According to r2SCAN, Ag2AuZn6 (C2/m, #12) has an electrons per atom (filled shells, Ag 4d) of 9.9, a band centre from the Fermi level (filled shells, Ag 4d) of -5.33 eV, an electrons per atom (filled shells, Au 5d) of 9.8, a band centre from the Fermi level (filled shells, Au 5d) of -5.03 eV, an electrons per atom (filled shells, Zn 3d) of 10 and a band centre from the Fermi level (filled shells, Zn 3d) of -7.59 eV. At the r2SCAN level, Mo3CrRh6 (P21/m, #11) shows an electrons per atom (filled shells, Mo 4d) of 5.1, a band centre from the Fermi level (filled shells, Mo 4d) of -2.84 eV, an electrons per atom (filled shells, Cr 3d) of 4.9, a band centre from the Fermi level (filled shells, Cr 3d) of -2.17 eV, an electrons per atom (filled shells, Rh 4d) of 8.2 and a band centre from the Fermi level (filled shells, Rh 4d) of -3.22 eV. At the r2SCAN level, MgAg9Ga2 (P4/mmm, #123) shows an electrons per atom (filled shells, Ag 4d) of 9.8, a band centre from the Fermi level (filled shells, Ag 4d) of -5.11 eV, an electrons per atom (filled shells, Ga 4s) of 1.5, a band centre from the Fermi level (filled shells, Ga 4s) of -6.36 eV, an electrons per atom (filled shells, Ga 4p) of 2.6 and a band centre from the Fermi level (filled shells, Ga 4p) of -3.31 eV. According to r2SCAN, Am4Cm6O19 (Cm, #8) has an electrons per atom (filled shells, Cm 5f) of 6.9, a band centre from the Fermi level (filled shells, Cm 5f) of -1.76 eV, an electrons per atom (filled shells, O 2p) of 4.7 and a band centre from the Fermi level (filled shells, O 2p) of -3.09 eV.